HSE06 run on hexagonal GaN, point defect Ge(N), charge +2, spin 3/2, about C3v symmetry, nucleus: Ga with 4 N at 1.92 to 1.96 Å, 5.0 Å from the atom with the most spin, mean of 6 alike (remark: the isotropic part lacks core polarization) finished: gallium-69 hyperfine parameter along the principal axis of weakest coupling = 1.57 MHz, ⁶⁹Ga principal hyperfine coupling constant (second largest in magnitude) = 1.98 MHz, largest-magnitude principal value of the ⁶⁹Ga hyperfine tensor = 5.79 MHz